First-principles data

Formula & Symmetry & Functional & Result & expt. \\
\hline
TeSe6Cl2 & C2/c & r²SCAN+rVV10 & crystallographic density D_x 3.52 g/cm^3; formation energy ΔE_cp relative to the most competing phases 63 meV atom⁻¹; cohesive energy of the solid 2.54 eV per atom & - \\
TlMg31Ge16 & I-43m & r2SCAN meta-GGA & crystallographic density D_x 3.38 g/cm^3; formation energy ΔE_cp relative to the most competing phases 24 meV atom⁻¹; cohesive energy of the solid 2.76 eV per atom; DOS at the Fermi level 0.14 per eV per atom & - \\
SnCd2Pm & P4/mmm & r²SCAN+rVV10 & crystallographic density D_x 8.33 g/cm^3; formation energy ΔE_cp relative to the most competing phases -19 meV atom⁻¹; DOS at the Fermi level 0.31 per eV per atom & - \\
HgTe & F-43m & r²SCAN+rVV10 & crystallographic density D_x 7.84 g/cm^3; cohesive energy of the solid 1.78 eV per atom; DOS at the Fermi level 0.005 per eV per atom & density = 8120 kg/m³ (cubic), cohesive energy = 295 kJ/mol (heats of formation) \\
LiNb5Ru6 & Immm & r2SCAN meta-GGA & crystallographic density D_x 9.80 g/cm^3; formation energy ΔE_cp relative to the most competing phases 29 meV atom⁻¹; cohesive energy of the solid 6.25 eV per atom; DOS at the Fermi level 0.54 per eV per atom & - \\
Al7Ag8HoO16 & P-3m1 & r²SCANh & crystallographic density D_x 6.61 g/cm^3; formation energy ΔE_cp relative to the most competing phases 73 meV atom⁻¹ & - \\
GaMgAgSe3 & C2221 & r²SCAN+rVV10 & crystallographic density D_x 4.87 g/cm^3; formation energy ΔE_cp relative to the most competing phases 16 meV atom⁻¹; cohesive energy of the solid 3.51 eV per atom & - \\
ThCr2Si2-type Co2ScSi2 & - & r2SCAN meta-GGA & crystallographic density D_x 5.43 g/cm^3; formation energy ΔE_cp relative to the most competing phases -58 meV atom⁻¹; cohesive energy of the solid 5.28 eV per atom; DOS at the Fermi level 0.42 per eV per atom & - \\
tetragonal double perovskite WCdSr2O6 & I4/m & r2SCAN meta-GGA & crystallographic density D_x 6.91 g/cm^3; formation energy ΔE_cp relative to the most competing phases 17 meV atom⁻¹; cohesive energy of the solid 5.58 eV per atom & - \\
Li8As2Se & R-3m & r²SCAN+rVV10 & crystallographic density D_x 2.61 g/cm^3; formation energy ΔE_cp relative to the most competing phases 9 meV atom⁻¹; cohesive energy of the solid 2.95 eV per atom & - \\
SnMo3Nb3Si & R3 & r2SCAN meta-GGA & crystallographic density D_x 8.97 g/cm^3; formation energy ΔE_cp relative to the most competing phases 41 meV atom⁻¹; cohesive energy of the solid 5.79 eV per atom; DOS at the Fermi level 0.38 per eV per atom & - \\
NbHf5C5 & C2/m & r2SCAN meta-GGA & crystallographic density D_x 11.87 g/cm^3; formation energy ΔE_cp relative to the most competing phases 75 meV atom⁻¹; cohesive energy of the solid 7.86 eV per atom; DOS at the Fermi level 0.26 per eV per atom & - \\